According to DD-r2SCANH, KNOF2 (Pnma) has an energy by which the lowest direct gap exceeds the band gap with the DD-r2SCANH functional of 0.03 eV. According to DD-r2SCANH with spin-orbit coupling, HfNF (#14) has an energy by which the lowest direct gap exceeds the band gap with the DD-r2SCANH functional of 0.45 eV. At the DD-r2SCANH with spin-orbit coupling level, YMoN2 (#2) shows an energy by which the lowest direct gap exceeds the band gap with the DD-r2SCANH functional of 0.24 eV. At the DD-r2SCANH with spin-orbit coupling level, Sb4O5Cl2 (P21/c) shows an energy by which the lowest direct gap exceeds the band gap with the DD-r2SCANH functional of 0.49 eV. According to DD-r2SCANH, karrooite (magnesium dititanate) has an energy by which the lowest direct gap exceeds the band gap with the DD-r2SCANH functional of 0.05 eV. At the DD-r2SCANH with spin-orbit coupling level, wittichenite-type Cu3SbS3 shows an energy by which the lowest direct gap exceeds the band gap with the DD-r2SCANH functional of 0.17 eV. At the DD-r2SCANH with spin-orbit coupling level, Sb2TeSe2 (#62) shows an energy by which the lowest direct gap exceeds the band gap with the DD-r2SCANH functional of 0.06 eV. At the DD-r2SCANH with spin-orbit coupling level, MgZn4S5 (#156) shows an energy by which the lowest direct gap exceeds the band gap with the DD-r2SCANH functional of 0.00 eV. According to DD-r2SCANH with spin-orbit coupling, Cd2SeS (#156) has an energy by which the lowest direct gap exceeds the band gap with the DD-r2SCANH functional of 0.00 eV. According to DD-r2SCANH with spin-orbit coupling, Cs2K2OI2 (#139) has an energy by which the lowest direct gap exceeds the band gap with the DD-r2SCANH functional of 0.00 eV. According to DD-r2SCANH with spin-orbit coupling, Zr3SiO8 (#121) has an energy by which the lowest direct gap exceeds the band gap with the DD-r2SCANH functional of 0.19 eV. According to DD-r2SCANH, Ca4Mg3H14 (#189) has an energy by which the lowest direct gap exceeds the band gap with the DD-r2SCANH functional of 0.13 eV. At the DD-r2SCANH with spin-orbit coupling level, CuMgInTe3 (#8) shows an energy by which the lowest direct gap exceeds the band gap with the DD-r2SCANH functional of 0.00 eV. At the DD-r2SCANH level, Nd2CdO2Se2 (#137) (remark: 4f levels left out) shows an energy by which the lowest direct gap exceeds the band gap with the DD-r2SCANH functional of 0.00 eV. According to DD-r2SCANH with spin-orbit coupling, SrLu2O4 (strontium lutetium oxide) (#63) has an energy by which the lowest direct gap exceeds the band gap with the DD-r2SCANH functional of 0.12 eV. According to DD-r2SCANH with spin-orbit coupling, SrWN3 (#1) has an energy by which the lowest direct gap exceeds the band gap with the DD-r2SCANH functional of 0.28 eV. At the DD-r2SCANH with spin-orbit coupling level, Lu2ZnS4 (Pnma) shows an energy by which the lowest direct gap exceeds the band gap with the DD-r2SCANH functional of 0.00 eV. According to DD-r2SCANH with spin-orbit coupling, orthorhombic perovskite YGaO3 has an energy by which the lowest direct gap exceeds the band gap with the DD-r2SCANH functional of 0.00 eV. At the DD-r2SCANH with spin-orbit coupling level, LaVN3 (#1) shows an energy by which the lowest direct gap exceeds the band gap with the DD-r2SCANH functional of 0.41 eV. According to DD-r2SCANH with spin-orbit coupling, AlSiTe3 (#162) has an energy by which the lowest direct gap exceeds the band gap with the DD-r2SCANH functional of 0.18 eV. According to DD-r2SCANH with spin-orbit coupling, Li2SrSiO4 (lithium strontium orthosilicate) (#121) has an energy by which the lowest direct gap exceeds the band gap with the DD-r2SCANH functional of 0.46 eV. According to DD-r2SCANH with spin-orbit coupling, sulvanite copper niobium sulfide has an energy by which the lowest direct gap exceeds the band gap with the DD-r2SCANH functional of 0.50 eV. At the DD-r2SCANH with spin-orbit coupling level, ZrSn2Se4 (#55) shows an energy by which the lowest direct gap exceeds the band gap with the DD-r2SCANH functional of 0.05 eV. At the DD-r2SCANH with spin-orbit coupling level, Sr3SbBO3 (#194) shows an energy by which the lowest direct gap exceeds the band gap with the DD-r2SCANH functional of 0.12 eV.